Computed values

Compound & Symmetry & System & Method & Remark & Result \\
\hline
CuCl surface with (110) orientation & - & reaction Cu* + Cl* → Cu vacancy + CuCl(g) at a top Cu atom (originally bonded to 3 Cl), surface area of 1.60 nm² per cell & ωB97M-V//r2SCAN+rVV10 & not checked against measurements; the whole slab distorted, so it may not be the real surface & desorption energy (E$_{des}$) of the etch product 2.75 eV \\
CH2OH adsorbed on Mo(110) precovered with 1.1 PhMe per nm² & - & in-plane cell area 1.75 nm² & RPBE//rev-vdW-DF2 & the same calculation in rev-vdW-DF2 missed its lab check on clean surfaces & formation energy taking CH$_4$(g), H$_2$O(g) and H$_2$(g) as reference states 1.65 eV \\
amorphous In2O3 & - & In atom (bonded to 6 O; 3.55 Å from the defect) at interstitial H (charge -1; as H on metal; nearest metals In at 1.9 Å, In at 2.0 Å, In at 2.9 Å, In at 3.3 Å and In at 3.4 Å) & LAK on r2SCAN geometries & such values missed their lab check, which had only other elements; a learned potential made the glass; the structure isn't a minimum in HSE06; usually not the lowest form at this charge & C_Q(¹¹⁵In) 133 MHz \\
[Mg(C$_2$H$_3$O$_2$)(OH)(H$_2$O)$_4$] species in an aqueous medium & - & octahedral, singlet, ligand bound by 1 carboxyl O; ligand, in any protonation state: acetate & B3LYP-D4/C-PCM with no outer waters & - & bond distance between the magnesium centre and the carboxyl O donor atom 2.078 Å; Mg–OH bond length 1.964 Å; shortest Mg–O(aqua) bond length 2.132 Å; longest Mg–O(aqua) distance 2.169 Å \\
upward diffusion of subsurface oxygen at the Si/Ti-terminated (0001) facet of Ti$_5$Si$_3$ & - & oxygen at 2.1 atoms/nm², resurfacing from the most favorable site at most 2.15 Å deep to the most favorable surface site & rev-vdW-DF2 & not checked against measurements & overall ΔE‡ (no ZPE correction) 1.50 eV; ΔZPE‡ -0.01 eV; preexponential factor A at 300 °C 5.6e+12 s⁻¹ \\
amorphous GaZnO_x (Ga/Zn = 2/1) & - & O atom (bonded to 2 Ga and 1 Zn; 3.57 Å from the defect) at interstitial H (charge +1; as a hydroxyl; nearest metals Ga at 2.3 Å, Zn at 2.6 Å, Zn at 2.6 Å, Ga at 3.0 Å and Zn at 3.3 Å) & LAK on r2SCAN geometries & such values missed their lab check; a learned potential made the glass; the sign means little, as η is near 1 & ¹⁷O NMR quadrupolar coupling parameter C_Q -3.87 MHz \\
TaSi$_2$ & P6$_2$22 & Sn$_{\mathrm{Ta}}$ center & r²SCAN & - & net Bader charge of tin 0.49 e; Sn magnetic moment 0 μ_B; relaxation volume 8.6 Å³; closest Sn-Si contact 2.70 Å; closest Sn-Ta contact 3.23 Å \\
amorphous Si$_2$N$_2$O with surface concentrations [NH$_2$] = 1.7 nm⁻², [OH] = 3.4 nm⁻² and [NH] = 3.4 nm⁻² & - & etch step (*NH)2(*O)SiF + HF(g) + HF(g) → (*NH)(*O)SiF2 + *NH2 + HF(g) (HF breaking the Si-N back bond, with a second HF as the proton's relay), Si center with initial d(Si–F) = 1.59 Å, d(Si–O) = 1.64 Å and d(Si–N) = 1.69, 1.71 Å, breaking the 1.71 Å bond, cell area 1.18 nm² & r2SCAN+rVV10 & its edge-sharing tetrahedra may be unusually reactive; one patch of a glass that a learned potential made; one site of one small amorphous model; the surface is metastable, as it has a lower form & ZPVE term in ΔE$_r$ (sep. reactants → sep. products) 0.11 eV \\
baddeleyite (ZrO$_2$) & - & (C$_{\mathrm{O}}$ + Ga$_{\mathrm{Zr}}$) complex, charge 0, spin 1/2, on the O site with 3 Zr at a mean 2.09 Å, about C1 symmetry, nucleus: O with 3 Zr at 2.10 to 2.19 Å, 2.77 Å from the atom with the most spin & HSE & this charge is never the stable one & site-projected net spin of p character (PAW sphere) 0.026 electrons \\
Ni$_{72}$Al$_{18}$C$_{10}$ in amorphous form & - & melt-quenched, aligned starting moments & r2SCAN on PBEsol geometries & some light atoms bonded to each other; this functional tends to overestimate metals' moments; a learned potential made the glass & N(E$_F$) 0.67 states/(eV atom) \\
HfZrO4 & Pc & Si on Hf's site next to Sr on Hf's site, polar orthorhombic phase, Hf and Zr in alternate (001) planes, charge -1, spin 1/2, about C1 symmetry, nucleus: Hf with 7 O at 2.07 to 2.21 Å, 2.14 Å from the atom with the most spin & PBEsol on HSE06 geometries & this charge is never the stable one; the isotropic part lacks core polarization & ¹⁷⁷Hf isotropic hyperfine parameter a$_{iso}$ -11.8 MHz; ¹⁷⁷Hf dipolar HFC A$_{dip}$ (A∥ = A$_{iso}$ + 2A_dip) -0.38 MHz \\
diamond cubic Si & Fd$\bar{3}$m & (Au$_{\mathrm{Si}}$ + Mn$_{\mathrm{i}}$) complex, charge 0, spin 2, about Cs symmetry, nucleus: Si with 4 Si at 2.32 to 2.43 Å and 1 Mn at 2.50 Å, 2.5 Å from the atom with the most spin & HSE & sensitive to the k-mesh; the isotropic part lacks core polarization & eigenvalue of A(²⁹Si) closest to zero 3.07 MHz; ²⁹Si principal hyperfine coupling constant (intermediate in magnitude) 3.31 MHz; ²⁹Si A-tensor eigenvalue of greatest magnitude 6.95 MHz \\
inward C transport at the spin-polarized, ferromagnetic Ni(111) surface & - & 2.1 C nm⁻², initial state: lowest-energy site ≤ 2.15 Å deep, final state: lowest-energy site 2.15–4.3 Å deep & BEEF-vdW + harmonic transition-state theory on rescaled rev-vdW-DF2 geometries and vibrations & the same calculation in rev-vdW-DF2 missed its lab check & log10 k (k in s⁻¹) at 200 °C -9.4; log10 k (k in s⁻¹) at 300 °C -5.5; log10 k (k in s⁻¹) at 400 °C -2.7 \\
H-passivated Si$_{0.5}$Ge$_{0.5}$(100)-2×1 surface with one H atom per dimer atom & - & band of the bend of GeH bonded to Ge and two Si (2 modes per cell) at the reacting site before the step Si-H* + Hf(NEtMe)4 → Si-Hf(NEtMe)3* + HNEtMe, in-plane cell area of 1.2 nm² & GGA-PBEsol & not checked against measurements; one random arrangement of the alloy & absolute IR intensity A per cell (E-field perpendicular to the surface) 0.2 km/mol \\
reactant complex of the gas-phase reaction CoCp(CO) + Si(OH)3(Si(OH)3) → Co(Si(OH)3)2Cp(CO) & - & triplet; second reactant: a molecular model of an oxygen vacancy, which is an Si-Si bond; surface modeled: silica & r2SCAN-D4//ωB97X-D3(BJ) & not checked against measurements & enthalpy change from the free reactants at 298 K -49.8 kJ mol⁻¹ \\
reaction Ti(N(CH3)2)3(Cp)* → Ti(N(CH3)2)2(Cp)* + N(CH3)2* on Si-terminated C54-TiSi2(111) precovered with 8.8 Cl per nm² & - & in-plane cell area 1.82 nm² & harmonic transition-state theory on rev-vdW-DF2 & this method missed its lab check on clean surfaces' barriers; the surface itself rearranges; counts from the reactant's rearranged layer; the top may be too high, as its layer is in a higher form than the reactant's; may include a further rebuilding of the surface; any barrier to entering the layer is left out; may be too fast, as any rise to the separated fragments isn't counted & log10(s$_r$) at 300 °C, with s$_r$ the reactive sticking coefficient without blocking by the layer -10.6 \\